| Formula | Symmetry | Case | Functional | Remark | Result |
|---|---|---|---|---|---|
| ScRu6P4 | P-6m2, no. 187 | (20-21) surface plane, top layer half a plane of P, then Ru and, on the other side, top layer half a plane of P, then P and 2 P | r2SCAN | - | surface energy averaged over both terminations 2.09 J/m²; mean direction-averaged surface stress (tensile positive) 1.6 N/m |
| Co2FeGa0.25Si0.75 | Fm-3m, no. 225 | random substitutional alloy | r2SCAN | - | enthalpy of mixing -13.4 meV atom⁻¹; interaction parameter Ω -0.285 eV per shared site; net magnetic spin moment μ_spin 1.44 Bohr magnetons per atom; volumetric mass density 7.96 g cm⁻³; volume in excess of the Vegard's law prediction -0.1 % |
| AgCoF6 | P-1, no. 2 | (12-1) surface plane, top layer 0.5 F (out of AgCoF2), then 0.5 F (out of 2 F), 0.5 F (out of 2 F), half a plane of AgCoF2, 1.5 F (out of 2 F), 1.5 F (out of 2 F), AgCoF1.5 (out of AgCoF2) and 2 F | r²SCAN+U+rVV10 | - | surface energy per unit area 0.5 J/m² |
| K2Pb(SO4)2 | R-3m, no. 166 | Tl_Pb, in the growth that favours it most | r²SCAN with HSE06 band edges | further charges may be stable | energy of defect formation with the Fermi level at the gap centre -0.83 eV |
| CaAs | P-62m, no. 189 | (0001) surface plane, top layer half a plane of As, then As and, on the other side, top layer half a plane of As, then 3 Ca | r²SCAN+rVV10 | - | surface energy averaged over both terminations 1.05 J/m²; mean direction-averaged surface stress (tensile positive) 0.0 N/m |
| Ta2O3(TeO3)2 | P2_1/c, no. 14 | V_Te, site 4e at 0.13 0.64 0.82, in the growth that favours it most | r²SCAN with HSE06 band edges | - | energy of defect formation with the Fermi level at the gap centre 4.39 eV |
| LiSi2N3 | Cmc2_1, no. 36 | V_Si | HSE06 | - | (4-/3-) CTL above the VBM 3.66 eV; (4-/3-) CTL below the CBM 2.85 eV |
| Sr6Sc2Al4O15 | C2 | Mg on Al's site, site 4c at 0.19 0.04 0.76, in the growth that favours it most | r²SCAN with HSE06 band edges | further charges may be stable | formation energy (charge +1, Fermi level at VBM) 1.09 eV; formation energy (charge 0, Fermi level at VBM) 1.46 eV; formation energy (charge -1, Fermi level at VBM) 2.85 eV |
| molysite (FeCl3) | R-3 | (10-17) surface, ending in Cl over Fe | r²SCAN+U+rVV10 | - | surface relaxation Δz of the outer Cl atoms (relative to the slab center, outward positive) 0.04 Å |
| CsTi2Cl7 | P2_1/m, no. 11 | (001) surface plane, top layer Cs (out of CsCl3), then 3 Cl (out of CsCl3) and Ti2Cl | r²SCAN+U+rVV10 | - | local magnetic moment of the topmost Ti atoms 0.79 μ_B |
| Fe2Al9 | P2_1/c, no. 14 | V_Al⁰, site 2a at 0 0 0, Al-rich | r2SCAN | - | defect formation enthalpy ΔH_f 1.6 eV |
| CoNb2O6 | Pbcn | (010) surface, ending in 6 O over Co, from the bulk band edges | r²SCAN+U | - | CBM depth below vacuum 4.6 eV |
| BaAu2S2 | I4_1/amd, no. 141 | (001) surface plane, top layer half a plane of BaS2, then 2 Au | r²SCAN+rVV10 | - | surface relaxation Δz of the outer Ba atoms (relative to the slab center, outward positive) -0.17 Å; surface relaxation Δz of the outer S atoms (relative to the slab center, outward positive) -0.03 Å |
| CaMgP2O7 | P-1 | Mg vacancy | HSE06 | - | (1+/2+) CTL above the VBM 0.31 eV; (1+/2+) CTL below the CBM 6.91 eV; (2-/1-) CTL above the VBM 1.39 eV; (2-/1-) CTL below the CBM 5.83 eV |
| delafossite LaCuO2 | R-3m, no. 166 | O_i, in the growth that favours it most | r²SCAN with HSE06 band edges | further charges may be stable | energy of defect formation with the Fermi level at the gap centre 0.73 eV |
| Ga8SbAs7 | F-43m | - | r2SCAN | - | atomic volume 23 Å³/atom |
| DyMoB4 | Pbam, no. 55 | (100) surface plane, top layer B (out of DyMoB), then B, DyMoB (out of DyMoB2) and B, from the bulk band edges | HSE06 | 4f levels left out | CBM depth below vacuum 4.2 eV |
| InGaAs2 | - | He migration by the interstitial mechanism, ordered zinc-blende, charge 0 | HSE06 | - | migration energy within the (0 0 1) plane 0.47 eV |
| Gd2Cu(SO4)2(TeO3)2 | P-1 | (010) surface, ending in O over O and GdSO2Te | r2SCAN | - | computed surface band gap 1.72 eV |
| Ga2S3 | Imm2, no. 44 | H_i, in the growth that favours it most | r²SCAN with HSE06 band edges | - | energy of defect formation with the Fermi level at the gap centre 1.05 eV |
| C2H4O6P2Sn2 | P2_1/c, no. 14 | (001) surface plane, top layer Sn, then O, HO, H, P, C, O and Sn | r²SCAN+rVV10 | - | surface energy per unit area 0.9 J/m² |
| CoGa2Se4 | I-4, no. 82 | (001) surface plane, top layer half a plane of Ga, then 2 Se | r2SCAN | - | surface energy per unit area 0.7 J/m² |
| ZnInGaTe3S | P1, no. 1 | (001) surface plane, top layer half a plane of Ga, then 2 Te and, on the other side, top layer half a plane of Ga, then Te | r²SCAN+rVV10 | - | surface energy averaged over both terminations 0.63 J/m²; mean direction-averaged surface stress (tensile positive) 0.6 N/m |
| HfTiO4 | P2/c | Al on Hf's site | r²SCAN with HSE06 band edges | further charges may be stable | number of unpaired electrons in the 0 charge state 1; number of unpaired electrons in the -1 charge state 0.00 |
| Cu2CdGeSeS3 | Cm | F on Se's site, in the growth that favours it most | r²SCAN with HSE06 band edges | further charges may be stable | formation energy (charge +1, Fermi level at VBM) 0.47 eV; formation energy (charge -1, Fermi level at VBM) 2.39 eV |
| Ba3Te4O11 | P-1 | (001) surface, ending in Te over BaO3, from the bulk band edges | HSE06 | - | CBM depth below vacuum 1.2 eV |
| Sr6Bi2AsP | P2_1/c, no. 14 | (010) surface plane, top layer 2 Sr, then Bi | r²SCAN+rVV10 | - | surface relaxation Δz of the outer Sr atoms (relative to the slab center, outward positive) -0.50 Å |
| double perovskite LiSm2OsO6 | - | (010) surface plane, top layer O, then O, from the bulk band edges | HSE06 | 4f levels left out | ionisation energy 6.3 eV |
| SrSnO3 | Imma, no. 74 | Co_Sn, in the growth that favours it most | r²SCAN with HSE06 band edges | further charges may be stable; The perfect crystal gains by a distortion that a defect or a carrier set off in another calculation, so it is probably unstable at 0 K, and these numbers are for the undistorted form | formation energy (charge +3, Fermi level at VBM) -0.22 eV; formation energy (charge +2, Fermi level at VBM) -0.28 eV; formation energy (charge +1, Fermi level at VBM) 0.31 eV; formation energy (charge 0, Fermi level at VBM) 1.49 eV; formation energy (charge -1, Fermi level at VBM) 3.22 eV; formation energy (charge -2, Fermi level at VBM) 6.21 eV |
| Mg2Zn3SeS4 | I-4m2, no. 119 | H_i | r²SCAN with HSE06 band edges | - | (1-/1+) CTL above the VBM 2.10 eV; (1-/1+) CTL below the CBM 1.43 eV |
| BaGeSiS4 | P2_1/m, no. 11 | P_Si | r²SCAN+rVV10 with HSE06 band edges | - | (1-/1+) CTL above the VBM 1.82 eV; (1-/1+) CTL below the CBM 1.58 eV |
| Na2Th(PO4)2 | C2/c, no. 15 | V_O⁰, site 8f at 0.21 0.37 0.25, O-rich | r2SCAN | - | formation energy of the unrelaxed defect 5.20 eV; change in net magnetisation 0.0 μ_B |